First-principles data

TaZn₂N₃ (Cmc2₁, #36) was studied in r2SCAN+rVV10, where its crystallographic density D_x equals 7.85 g cm⁻³, its energy above the lowest-energy combination of other phases equals -100 meV/atom and its cohesive energy per atom equals 5.07 eV per atom. Bi5Al3Br12 (R-3c) was studied in r2SCAN meta-GGA, where its crystallographic density D_x equals 4.95 g cm⁻³, its energy above the lowest-energy combination of other phases equals 12 meV/atom and its cohesive energy per atom equals 2.83 eV per atom. Within r2SCAN+rVV10, Sn₄Ag₃Se₈ (C2/m, #12) is found to have a crystallographic density D_x of 6.61 g cm⁻³, an energy above the lowest-energy combination of other phases of 39 meV/atom, a cohesive energy per atom of 3.33 eV per atom and a total DOS at the Fermi energy of 0.33 per eV per atom. InCd₂Pt (P4₂/mnm, #136) was studied in r2SCAN+rVV10, where its crystallographic density D_x equals 9.92 g cm⁻³, its energy above the lowest-energy combination of other phases equals 62 meV/atom, its cohesive energy per atom equals 3.17 eV per atom and its total DOS at the Fermi energy equals 0.25 per eV per atom. Within r2SCAN meta-GGA, Ti5Si3 (P63/mcm) (no spin) is found to have a crystallographic density D_x of 4.38 g cm⁻³, a cohesive energy per atom of 5.48 eV per atom and a total DOS at the Fermi energy of 0.489 per eV per atom. Experimentally, Ti5Si3 (hexagonal, P63/mcm) has a density of 4.36 g/cm³. Au₈Ba₃ (Immm, #71) was studied in r2SCAN meta-GGA, where its crystallographic density D_x equals 11.21 g cm⁻³, its energy above the lowest-energy combination of other phases equals 24 meV/atom, its cohesive energy per atom equals 3.72 eV per atom and its total DOS at the Fermi energy equals 0.27 per eV per atom. CsCl-type ZnLa was studied in r2SCAN meta-GGA, where its crystallographic density D_x equals 6.42 g cm⁻³, its energy above the lowest-energy combination of other phases equals -8 meV/atom, its cohesive energy per atom equals 3.03 eV per atom and its total DOS at the Fermi energy equals 0.98 per eV per atom. Cu2MgSiSe2S2 (C2) was studied in r2SCAN meta-GGA, where its crystallographic density D_x equals 4.13 g cm⁻³, its energy above the lowest-energy combination of other phases equals 22 meV/atom and its cohesive energy per atom equals 3.88 eV per atom. Sc7Al8TaF48 (P-1) was studied in r2SCAN meta-GGA, where its crystallographic density D_x equals 3.18 g cm⁻³, its energy above the lowest-energy combination of other phases equals 31 meV/atom and its cohesive energy per atom equals 5.64 eV per atom. HgRb₄Se₃ (Cc, #9) was studied in r2SCAN+rVV10, where its crystallographic density D_x equals 4.39 g cm⁻³, its energy above the lowest-energy combination of other phases equals 42 meV/atom and its cohesive energy per atom equals 2.60 eV per atom. orthorhombic K₃SbS₄ was studied in r2SCAN+rVV10, where its crystallographic density D_x equals 2.69 g cm⁻³, its energy above the lowest-energy combination of other phases equals -42 meV/atom and its cohesive energy per atom equals 3.31 eV per atom. CuCaGe₂O₆ (C2/c, #15) was studied in r2SCAN meta-GGA, where its crystallographic density D_x equals 4.79 g cm⁻³, its energy above the lowest-energy combination of other phases equals 49 meV/atom and its cohesive energy per atom equals 5.01 eV per atom. BSe (R-3m) was studied in r2SCAN meta-GGA, where its crystallographic density D_x equals 4.35 g cm⁻³, its energy above the lowest-energy combination of other phases equals 16 meV/atom and its cohesive energy per atom equals 4.58 eV per atom. BeSiAs₂ (Pna2₁, #33) was studied in r2SCAN+rVV10, where its crystallographic density D_x equals 4.13 g cm⁻³, its energy above the lowest-energy combination of other phases equals 13 meV/atom and its cohesive energy per atom equals 3.99 eV per atom. TiPbO₄ (I4₁md, #109) was studied in r2SCAN meta-GGA, where its crystallographic density D_x equals 7.27 g cm⁻³, its energy above the lowest-energy combination of other phases equals 75 meV/atom and its cohesive energy per atom equals 5.21 eV per atom. TbRbSe₂ (R-3m, #166) was studied in r2SCAN+rVV10, where its crystallographic density D_x equals 5.52 g cm⁻³ and its energy above the lowest-energy combination of other phases equals -186 meV/atom. MnB₁₁S₁₂O₅₄ (P1, #1) was studied in r2SCAN+rVV10, where its crystallographic density D_x equals 2.80 g cm⁻³, its energy above the lowest-energy combination of other phases equals 26 meV/atom and its cohesive energy per atom equals 5.13 eV per atom. Ta₇Cu₃O₁₉ (P6₃/m, #176) was studied in r2SCAN meta-GGA, where its crystallographic density D_x equals 8.61 g cm⁻³, its energy above the lowest-energy combination of other phases equals 20 meV/atom and its cohesive energy per atom equals 6.86 eV per atom. WCaSr₂O₆ (P2₁/c, #14) was studied in r2SCAN meta-GGA, where its crystallographic density D_x equals 5.93 g cm⁻³, its energy above the lowest-energy combination of other phases equals -38 meV/atom and its cohesive energy per atom equals 6.13 eV per atom. Within r2SCAN+rVV10, AgBa₂O₂Cl₂ (I4/mmm, #139) is found to have a crystallographic density D_x of 5.47 g cm⁻³, an energy above the lowest-energy combination of other phases of -47 meV/atom, a cohesive energy per atom of 4.59 eV per atom and a total DOS at the Fermi energy of 0.10 per eV per atom. ScAl7Ta16O48 (Fmmm) was studied in r2SCAN meta-GGA, where its crystallographic density D_x equals 8.28 g cm⁻³, its energy above the lowest-energy combination of other phases equals 45 meV/atom and its cohesive energy per atom equals 7.15 eV per atom. Y₃Si₆N₁₁ (P4bm, #100) was studied in r2SCAN meta-GGA, where its crystallographic density D_x equals 4.12 g cm⁻³, its energy above the lowest-energy combination of other phases equals -44 meV/atom and its cohesive energy per atom equals 6.19 eV per atom. Within r2SCAN meta-GGA, GaZn₅Mn₂ (Pbam, #55) is found to have a crystallographic density D_x of 7.51 g cm⁻³, an energy above the lowest-energy combination of other phases of -4 meV/atom, a cohesive energy per atom of 2.20 eV per atom and a total DOS at the Fermi energy of 0.26 per eV per atom. Within r2SCAN meta-GGA, Ga₄SiC₄ (P6₃mc, #186) is found to have a crystallographic density D_x of 5.50 g cm⁻³, an energy above the lowest-energy combination of other phases of 426 meV/atom and a cohesive energy per atom of 4.80 eV per atom.